DFT results

| compound | system | theory | remark | result |
|---|---|---|---|---|
| amorphous In-Ga-Zn oxide (In:Ga:Zn = 1:3:2) | Ga atom (bonded to 4 O; 2.43 Å from the defect) at interstitial H (charge -1; as H on metal; nearest metals Zn at 1.6 Å, In at 2.1 Å, Ga at 2.4 Å, Ga at 3.1 Å and Ga at 3.2 Å) | HSE06 on r2SCAN geometries | such values missed their lab check; a learned potential made the glass; usually not the lowest form at this charge; includes a lasting rearrangement of the glass | ⁷¹Ga quadrupolar coupling constant C_Q -11.9 MHz |
| am-InGaZnO$_4$ | Ga atom (bonded to 6 O; to 5 O without the defect; 3.92 Å from the defect) at interstitial H (charge -1; as H on metal; nearest metals Ga at 1.7 Å, Zn at 1.7 Å, Ga at 3.0 Å, In at 3.3 Å and Ga at 3.4 Å) | r2SCAN meta-GGA | such values missed their lab check; a learned potential made the glass; the structure isn't a minimum in HSE06; usually not the lowest form at this charge | ⁷¹Ga quadrupolar coupling constant C_Q -17.8 MHz; quadrupolar asymmetry parameter η$_Q$ 0.89 |
| amorphous In-Ga-Zn-O (In:Ga:Zn = 2:1:2) | Ga atom (bonded to 4 O at 1.82 to 1.92 Å), defect-free, quenched sample 1 | r2SCAN with semicore states | such values missed their lab check; a learned potential made the glass | ⁷¹Ga quadrupolar coupling constant C_Q 18.5 MHz |
| amorphous oxide of In and Ga in the atomic ratio 1:5 | Ga atom (bonded to 5 O; 2.61 Å from the defect) at an O vacancy holding two H (charge +2; as one H on metal and a hydroxyl; the missing O was bonded to 3 Ga; nearest metals Ga at 2.0 Å, Ga at 2.2 Å, Ga at 2.6 Å, Ga at 3.2 Å and Ga at 3.4 Å) | LAK on r2SCAN geometries | such values missed their lab check; a learned potential made the glass | ⁷¹Ga quadrupolar coupling constant C_Q 21.1 MHz |